clean (0001) facet of Ru, reaction Ru(tmm)(CO)3 → C7H5O3Ru* + H* (by C-H scission; Ru(tmm)(CO)3 = tricarbonyl(trimethylenemethane)ruthenium) at a full inhibitor layer of trimethoxy(propyl)silane (bound by Si(nPr)(OMe)3 → SiC6H15O3* + ½ H2; 1.9 per nm²), 10 Pa gas pressure, 1.57 nm² cell | transition-state theory on r2SCAN+rVV10 (remark: not checked against measurements; an unconfirmed saddle; assumes that the H is carried off; the inhibitors move aside, over an unknown barrier; with estimated vibrations) | log10 of the net rate per site in s⁻¹, ignoring competing reactions (150 °C) -2.2 | log10 of the net rate per site in s⁻¹, ignoring competing reactions (250 °C) -2.0 | log10 of the net rate per site in s⁻¹, ignoring competing reactions (350 °C) -1.8
clean (110) facet of W, reaction [C3H7O]* + Hf(NMe2)4 → NMe2* + [C3H7O]Hf(NMe2)3 (Hf(NMe2)4 = tetrakis(dimethylamido)hafnium) at a full inhibitor layer of isopropanol (bound by iPrOH → C3H7O* + ½ H2; 4.0 per nm²), less one molecule per cell,, 10 Pa gas pressure, 1.48 nm² cell | transition-state theory on rev-vdW-DF2//r2SCAN+rVV10 (remark: not checked against measurements; from a constrained structure, not a true saddle; with estimated vibrations) | log10 of the net rate per site in s⁻¹, ignoring competing reactions (150 °C) -17.2 | log10 of the net rate per site in s⁻¹, ignoring competing reactions (250 °C) -15.2 | log10 of the net rate per site in s⁻¹, ignoring competing reactions (350 °C) -13.8
bare Mo(110), reaction MoO2Cl2 → MoO2Cl* + Cl* at a full inhibitor layer of 1-hexyne (bound by BuCCH → C6H9* + ½ H2; 5.9 per nm²), less one molecule per cell,, 1.54 nm² cell, gas at 10 Pa | transition-state theory on optB88-vdW//r2SCAN+rVV10 (remark: not checked against measurements; from a constrained structure, not a true saddle; the rate leaves out the wait in a deeper state, so may be far too fast; the top may be a constrained point on the way into the layer; with estimated vibrations) | log10 of the net rate per site in s⁻¹, ignoring competing reactions (250 °C) 0.3 | log10 of the net rate per site in s⁻¹, ignoring competing reactions (400 °C) 0.1 | log10 of the net rate per site in s⁻¹, ignoring competing reactions (550 °C) 0.1
a-Al2O3 with a surface OH coverage of 7.2 per nm², reaction O-H* + Ru(tmm)(CO)3 → O-Ru(CO)3(tmm·H)* (Ru(tmm)(CO)3 = tricarbonyl(trimethylenemethane)ruthenium) at a full inhibitor layer of ethanol (bound by EtOH + OH* → C2H5O* + H2O; 5.4 per nm²), less one molecule per cell,, 10 Pa gas pressure, 1.11 nm² cell | transition-state theory on optB88-vdW//r2SCAN+rVV10 (remark: not checked against measurements; one patch of a glass that a learned potential made; the product can fall back, so it assumes a further step that takes 1 s; the slab has a lower form; with estimated vibrations) | log10 of the net rate per site in s⁻¹, ignoring competing reactions (150 °C) -29.9 | log10 of the net rate per site in s⁻¹, ignoring competing reactions (250 °C) -26.9 | log10 of the net rate per site in s⁻¹, ignoring competing reactions (350 °C) -24.9
amorphous Si3N4 film surface with NH2 and NH site densities of 4.3 and 4.3 nm⁻², respectively, reaction [C5H7O2]* + Ru(dmbd)(CO)3 → [C5H7O2]Ru(dmbd)(CO)2* + CO (Ru(dmbd)(CO)3 = tricarbonyl(2,3-dimethylbutadiene)ruthenium) at a full inhibitor layer of acetylacetone (enol) (bound by Hacac + NH2* → C5H7O2* + NH3; 3.4 per nm²), less one molecule per cell,, 10 Pa gas pressure, 1.16 nm² cell | transition-state theory on optB88-vdW//r2SCAN+rVV10 (remark: not checked against measurements; an unconfirmed saddle; its edge-sharing tetrahedra may be unusually reactive; one patch of a glass that a learned potential made; the slab has a lower form; with estimated vibrations) | log10 of the net rate per site in s⁻¹, ignoring competing reactions (150 °C) -11.5 | log10 of the net rate per site in s⁻¹, ignoring competing reactions (250 °C) -9.4 | log10 of the net rate per site in s⁻¹, ignoring competing reactions (350 °C) -7.9
a-HfO2 with a surface OH coverage of 6.7 per nm², reaction MoCl5 → MoCl4* + Cl* at a full inhibitor layer of (dimethylamino)trimethylsilane (bound by SiMe3(NMe2) + H* → SiC3H9* + C2H7N; 2.5 per nm²), 10 Pa gas pressure, 1.19 nm² cell | transition-state theory on rev-vdW-DF2//r2SCAN+rVV10 (remark: not checked against measurements; one patch of a glass that a learned potential made; the product can fall back, so it assumes a further step that takes 1 s; with estimated vibrations) | log10 of the net rate per site in s⁻¹, ignoring competing reactions (250 °C) -18.7 | log10 of the net rate per site in s⁻¹, ignoring competing reactions (400 °C) -17.7 | log10 of the net rate per site in s⁻¹, ignoring competing reactions (550 °C) -17.0
a-SiO2 with a surface OH coverage of 4.1 per nm², reaction [C5H13O2Si]* + Ru(tmm)(CO)3 → [C5H13O2Si]Ru(tmm)(CO)2* + CO (Ru(tmm)(CO)3 = tricarbonyl(trimethylenemethane)ruthenium) at a full inhibitor layer of trimethoxy(propyl)silane (bound by Si(nPr)(OMe)3 + H* → SiC5H13O2* + CH4O; 2.8 per nm²), less one molecule per cell,, 10 Pa gas pressure, 1.45 nm² cell | transition-state theory on optB88-vdW//r2SCAN+rVV10 (remark: not checked against measurements; an unconfirmed saddle; one patch of a glass that a learned potential made; the slab has a lower form; with estimated vibrations) | log10 of the net rate per site in s⁻¹, ignoring competing reactions (150 °C) -14.1 | log10 of the net rate per site in s⁻¹, ignoring competing reactions (250 °C) -11.7 | log10 of the net rate per site in s⁻¹, ignoring competing reactions (350 °C) -10.0
amorphous Si2N2O surface terminated with 1.7 NH2, 3.4 OH and 3.4 NH groups per nm², reaction N-H* + SiH3Me → N-SiH2Me* + H2 (SiH3Me = methylsilane), 10 Pa gas pressure, 1.18 nm² cell | transition-state theory on rev-vdW-DF2//r2SCAN+rVV10 (remark: this method missed its lab check on sticking probabilities; its edge-sharing tetrahedra may be unusually reactive; one patch of a glass that a learned potential made; the slab has a lower form; with estimated vibrations) | log10 of the net rate per site in s⁻¹, ignoring competing reactions (150 °C) -13.0 | log10 of the net rate per site in s⁻¹, ignoring competing reactions (250 °C) -10.5 | log10 of the net rate per site in s⁻¹, ignoring competing reactions (350 °C) -8.8 | log10 of the net rate per site in s⁻¹, ignoring competing reactions (450 °C) -7.5
amorphous TiO2 with 4.1 OH per nm², reaction Ru(tmm)(CO)3 → Ru(tmm)(CO)2* + CO (Ru(tmm)(CO)3 = tricarbonyl(trimethylenemethane)ruthenium) at a full inhibitor layer of butanethiol (bound by BuSH + OH* → C4H9S* + H2O; 2.7 per nm²), less one molecule per cell,, 1.46 nm² cell, gas at 10 Pa | transition-state theory on ωB97M-V//r2SCAN+rVV10 (remark: not checked against measurements; from a constrained structure, not a true saddle; its electronic state is in doubt; one patch of a glass that a learned potential made; with estimated vibrations) | log10 of the net rate per site in s⁻¹, ignoring competing reactions (150 °C) -16.5 | log10 of the net rate per site in s⁻¹, ignoring competing reactions (250 °C) -13.5 | log10 of the net rate per site in s⁻¹, ignoring competing reactions (350 °C) -11.5
Si(100)-(2×1), with one H on each dimer atom, reaction Si-H* + Hf(MeCp)2Me2 → Si-Me* + HfH(MeCp)2Me (Hf(MeCp)2Me2 = dimethylbis(methylcyclopentadienyl)hafnium), 1.18 nm² cell, gas at 10 Pa | transition-state theory on optB88-vdW//r2SCAN+rVV10 (remark: r2SCAN+rVV10 missed its lab check on sticking probabilities; crowded by its periodic images; with estimated vibrations) | log10 of the net rate per site in s⁻¹, ignoring competing reactions (150 °C) -8.1 | log10 of the net rate per site in s⁻¹, ignoring competing reactions (250 °C) -7.0 | log10 of the net rate per site in s⁻¹, ignoring competing reactions (350 °C) -6.2 | log10 of the net rate per site in s⁻¹, ignoring competing reactions (450 °C) -5.6
a-WO3 with 4.1 OH/nm² (W native oxide model), reaction MoCl5 → MoCl4* + Cl* at a full inhibitor layer of butylphosphonic acid (bound by BuPO3H2 + OH* → PC4H10O3* + H2O; 1.4 per nm²), 10 Pa gas pressure, 1.46 nm² cell | transition-state theory on optB88-vdW//r2SCAN+rVV10 (remark: not checked against measurements; from a constrained structure, not a true saddle; in the adsorbed product the ligand only bridges to the surface; one patch of a glass that a learned potential made; the product can fall back, so it assumes a further step that takes 1 s; with estimated vibrations) | log10 of the net rate per site in s⁻¹, ignoring competing reactions (250 °C) -7.7 | log10 of the net rate per site in s⁻¹, ignoring competing reactions (400 °C) -9.0 | log10 of the net rate per site in s⁻¹, ignoring competing reactions (550 °C) -9.8
clean (100) surface of TiN, reaction Ru(PhEt)(Et-chd) → Ru(PhEt)* + Et-chd* (Ru(PhEt)(Et-chd) = (1-ethyl-1,4-cyclohexadiene)(ethylbenzene)ruthenium) at a full inhibitor layer of butanal (bound by butanal → C4H7O* + ½ H2; 5.6 per nm²), 10 Pa gas pressure, 1.78 nm² cell | transition-state theory on rev-vdW-DF2//r2SCAN+rVV10 (remark: not checked against measurements; from a constrained structure, not a true saddle; its electronic state is in doubt; the final products' energy is unknown; with estimated vibrations) | log10 of the net rate per site in s⁻¹, ignoring competing reactions (150 °C) -66.2 | log10 of the net rate per site in s⁻¹, ignoring competing reactions (250 °C) -53.8 | log10 of the net rate per site in s⁻¹, ignoring competing reactions (350 °C) -45.4
clean C54-TiSi2(001) surface, reaction [C4H10O3P]* + Ru(tmm)(CO)3 → [C4H10O3P]Ru(tmm)(CO)2* + CO (Ru(tmm)(CO)3 = tricarbonyl(trimethylenemethane)ruthenium) at a full inhibitor layer of butylphosphonic acid (bound by BuPO3H2 → PC4H10O3* + H*; 3.8 per nm²), less one molecule per cell,, 10 Pa gas pressure, 1.57 nm² cell | transition-state theory on optB88-vdW//r2SCAN+rVV10 (remark: not checked against measurements; an unconfirmed saddle; the slab has a lower form; with estimated vibrations) | log10 of the net rate per site in s⁻¹, ignoring competing reactions (150 °C) -12.5 | log10 of the net rate per site in s⁻¹, ignoring competing reactions (250 °C) -10.6 | log10 of the net rate per site in s⁻¹, ignoring competing reactions (350 °C) -9.2
AlN(0001) fully covered by NH2 and NH3 in a 3:1 ratio, one per top Al site, reaction N-H* + Ru(acac)2(CO)2 → N-Ru(acac)(CO)2* + Hacac (Ru(acac)2(CO)2 = bis(acetylacetonato)dicarbonylruthenium), 10 Pa gas pressure, 1.00 nm² cell | transition-state theory on rev-vdW-DF2//r2SCAN+rVV10 (remark: this method missed its lab check on sticking probabilities; a higher saddle may lie on the way; crowded by its periodic images; no saddle was found; the polar slab has an unscreened field) | log10 of the net rate per site in s⁻¹, ignoring competing reactions (150 °C) -10.5 | log10 of the net rate per site in s⁻¹, ignoring competing reactions (250 °C) -8.8 | log10 of the net rate per site in s⁻¹, ignoring competing reactions (350 °C) -7.7 | log10 of the net rate per site in s⁻¹, ignoring competing reactions (450 °C) -6.9
hydroxylated monoclinic ZrO2(-111) facet bearing 4.5 bridging OH groups per square nanometer, reaction O-[C3H9Si]* + Zr(NMe2)4 → O-Zr(NMe2)3* + [C3H9Si]NMe2 (Zr(NMe2)4 = tetrakis(dimethylamido)zirconium) at a full inhibitor layer of (dimethylamino)trimethylsilane (bound by SiMe3(NMe2) + H* → SiC3H9* + C2H7N; 3.0 per nm²), 10 Pa gas pressure, 1.33 nm² cell | transition-state theory on r2SCAN+rVV10 (remark: not checked against measurements; a higher saddle may lie on the way; from a constrained structure, not a true saddle; with estimated vibrations) | log10 of the net rate per site in s⁻¹, ignoring competing reactions (150 °C) -43.1 | log10 of the net rate per site in s⁻¹, ignoring competing reactions (250 °C) -36.4 | log10 of the net rate per site in s⁻¹, ignoring competing reactions (350 °C) -31.9
bare Si0.5Ge0.5(100), with buckled dimers (p(2×2)), reaction PH3 → PH2* + H*, 1.22 nm² cell, gas at 10 Pa | transition-state theory on HSE06-D3(BJ)//r2SCAN+rVV10 (remark: r2SCAN+rVV10 missed its lab check on sticking probabilities; a by-product's leaving isn't counted; a lower path may exist; one random arrangement of the alloy; the product can fall back, so it assumes a further step that takes 1 s) | log10 of the net rate per site in s⁻¹, ignoring competing reactions (150 °C) 4.2 | log10 of the net rate per site in s⁻¹, ignoring competing reactions (250 °C) 3.5 | log10 of the net rate per site in s⁻¹, ignoring competing reactions (350 °C) 2.0 | log10 of the net rate per site in s⁻¹, ignoring competing reactions (450 °C) 0.2